Calculations on Co substituting for Pt in fluorite-type PtSn2 (Fm-3m) (1 in 8) with DFT-r2SCAN yield a substitution energy of 1.37 eV.
Calculations on Tc substituting for Re in K4Re2OCl10 (Fmmm) (1 in 4) with DFT-PBEsol (remark: not the ground state; doubtful: the cells may be in different spin or electronic states, so their differences needn't come from the stated change) yield a substitution energy of -0.69 eV.
With DFT-HSE06, we obtain for a germanium-for-titanium substitution in AlB2-type titanium diboride (P6/mmm) (substitution level 1/8) a substitution energy of 7.84 eV.
With DFT-HSE06, we obtain for V substituting for Cr in CrCuAl2 (P4/mmm) (1 in 8) (remark: doubtful) a substitution energy of -0.75 eV.
With rVV10, we obtain for Ce substituting for Hf in HfS3 (P21/m) (1 in 12) a substitution energy of -0.54 eV.
Calculations on P substituting for Se (6-fold site) in Nb3Se4 (P63/m) (1 in 24) with PET-OMat-S (machine-learned potential) yield a substitution energy of -0.09 eV.
Calculations on an antimony-for-selenium substitution (site 1 of 5) in HfSSe (P1) (substitution level 1/10) with rVV10 yield a substitution energy of 2.47 eV.
Calculations on a tin-for-germanium substitution (8-fold site) in Pd25Ge9 (P-3) (substitution level 1/9) with DFT-r2SCAN yield a substitution energy of 0.18 eV.
With OFR2, we obtain for an antimony-for-hafnium substitution (15-fold site) in Hf5Si3 (P6_3/mcm) (substitution level 1/20) (remark: doubtful: it includes the strain energy of another functional's geometry) a substitution energy of 2.97 eV.
With r2SCAN+SOC, we obtain for Bi substituting for Zn (site 1 of 3) in CdHg2Zn3S6 (P3m1) (1 in 12) a substitution energy of 2.90 eV.
Calculations on Y substituting for Nb in Nb2C (P-3m1) (1 in 18) with DFT-PBEsol yield a substitution energy of 1.50 eV.
Calculations on Ni substituting for Pt (site 1 of 3) in La2Pt4Al3Si (P-4m2) (1 in 16) with DFT-PBEsol yield a substitution energy of 1.31 eV.